When an In atom (bonded to 6 O; 3.08 Å from the defect) at interstitial H (charge -1; as H on metal; nearest metals Zn at 1.6 Å, Zn at 1.7 Å, Ga at 2.7 Å, Zn at 3.1 Å and In at 3.1 Å) in low-density a-InGaZnO$_4$ model with ρ = 5.24 g·cm⁻³ is calculated with HSE06 on r²SCAN geometries (remark: such values missed their lab check, which had only other elements; a learned potential made the glass; usually not the lowest form at this charge), the ¹¹⁵In NMR quadrupolar coupling parameter C_Q is 108 MHz. When an In atom (bonded to 5 O at 2.01 to 2.26 Å) in amorphous multicomponent oxide with In, Ga and Zn cations in a mole ratio of 3:1:2 (defect-free, quenched sample 4) is calculated with DFT (r2SCAN) (remark: such values missed their lab check, which had only other elements; a learned potential made the glass), the ¹¹⁵In NMR quadrupolar coupling parameter C_Q is -388 MHz and the electric-field-gradient (EFG) asymmetry η is 0.71. We ran LAK on r²SCAN geometries on an In atom (bonded to 6 O; 3.06 Å from the defect) at an O vacancy holding one H (charge -1; as H on metal; the missing O was bonded to 3 In; nearest metals In at 1.8 Å, In at 2.0 Å, In at 2.5 Å, Zn at 2.6 Å and In at 3.6 Å) in amorphous multicomponent oxide with In, Ga and Zn cations in a mole ratio of 3:1:1 (remark: such values missed their lab check, which had only other elements; a learned potential made the glass; metals trap two of the electrons, and in HSE06 such forms are almost never as stable as charge +1) and found that its ¹¹⁵In NMR quadrupolar coupling parameter C_Q is 79 MHz. When an In atom (bonded to 5 O at 2.04 to 2.30 Å) in amorphous multicomponent oxide with In, Ga and Zn cations in a mole ratio of 2:3:1 (defect-free, quenched sample 2) is calculated with r²SCAN with semicore states (remark: such values missed their lab check, which had only other elements; a learned potential made the glass), the ¹¹⁵In NMR quadrupolar coupling parameter C_Q is -261 MHz. We ran LAK on r²SCAN geometries on an In atom (bonded to 6 O; 2.66 Å from the defect) at interstitial H (charge +1; as a hydroxyl; nearest metals Ga at 2.5 Å, In at 2.7 Å, In at 3.0 Å, In at 3.3 Å and Zn at 3.5 Å) in amorphous multicomponent oxide with In, Ga and Zn cations in a mole ratio of 2:1:1 (remark: such values missed their lab check, which had only other elements; a learned potential made the glass) and found that its ¹¹⁵In NMR quadrupolar coupling parameter C_Q is 199 MHz. We ran LAK on r²SCAN geometries on an In atom (bonded to 5 O at 2.09 to 2.22 Å) in amorphous multicomponent oxide with In, Ga and Zn cations in a mole ratio of 4:1:1 (defect-free, quenched sample 2) (remark: such values missed their lab check, which had only other elements; a learned potential made the glass) and found that its ¹¹⁵In NMR quadrupolar coupling parameter C_Q is 280 MHz. When an In atom (bonded to 5 O at 2.12 to 2.19 Å) in amorphous In-Ga-Zn oxide (In:Ga:Zn = 10:1:1) (defect-free, quenched sample 3) is calculated with HSE06 on r²SCAN geometries (remark: such values missed their lab check, which had only other elements; a learned potential made the glass), the ¹¹⁵In NMR quadrupolar coupling parameter C_Q is 176 MHz. When an In atom (bonded to 4 O and 1 H; to 5 O without the defect; 1.98 Å from the defect) at interstitial H (charge -1; as H on metal; nearest metals In at 1.8 Å, In at 2.0 Å, Ga at 2.8 Å, In at 3.0 Å and In at 3.6 Å) in amorphous indium-gallium oxide (1:2 In:Ga) is calculated with HSE06 on r²SCAN geometries (remark: such values missed their lab check, which had only other elements; a learned potential made the glass; usually not the lowest form at this charge; includes a lasting rearrangement of the glass), the ¹¹⁵In NMR quadrupolar coupling parameter C_Q is -188 MHz. When an In atom (bonded to 6 O; 2.44 Å from the defect) at an O vacancy (charge +2; the missing O was bonded to 2 In and 2 Zn; nearest metals Zn at 2.0 Å, In at 2.4 Å, In at 2.4 Å, Zn at 3.0 Å and Ga at 3.4 Å) in amorphous multicomponent oxide with In, Ga and Zn cations in a mole ratio of 1:1:2 is calculated with DFT (r2SCAN) (remark: such values missed their lab check, which had only other elements; a learned potential made the glass; includes a lasting rearrangement of the glass), the ¹¹⁵In NMR quadrupolar coupling parameter C_Q is -260 MHz and the electric-field-gradient (EFG) asymmetry η is 0.55. When an In atom (bonded to 6 O; 2.60 Å from the defect) at interstitial H (charge +1; as a hydroxyl; nearest metals Zn at 2.3 Å, Zn at 2.6 Å, In at 2.6 Å, In at 2.6 Å and Ga at 2.8 Å) in amorphous In-Ga-Zn oxide (In:Ga:Zn = 5:1:3) is calculated with DFT (r2SCAN) (remark: such values missed their lab check, which had only other elements; a learned potential made the glass), the ¹¹⁵In NMR quadrupolar coupling parameter C_Q is 129 MHz and the electric-field-gradient (EFG) asymmetry η is 0.88. We ran LAK on r²SCAN geometries on an In atom (bonded to 5 O; 3.63 Å from the defect) at interstitial H (charge +1; as a hydroxyl; nearest metals Zn at 2.4 Å, Zn at 2.5 Å, Zn at 2.6 Å, In at 2.8 Å and In at 3.6 Å) in amorphous In-Ga-Zn oxide (In:Ga:Zn = 4:2:3) (remark: such values missed their lab check, which had only other elements; a learned potential made the glass; includes a lasting rearrangement of the glass) and found that its ¹¹⁵In NMR quadrupolar coupling parameter C_Q is -126 MHz. When an In atom (bonded to 4 O; 3.15 Å from the defect) at an O vacancy (charge 0; the missing O was bonded to 3 In and 1 Ga; nearest metals Ga at 1.7 Å, In at 2.0 Å, In at 2.5 Å, In at 2.7 Å and In at 3.2 Å) in amorphous indium-gallium oxide (1:1 In:Ga) is calculated with LAK on r²SCAN geometries (remark: such values missed their lab check, which had only other elements; a learned potential made the glass; it may ionize in a larger cell), the ¹¹⁵In NMR quadrupolar coupling parameter C_Q is 272 MHz.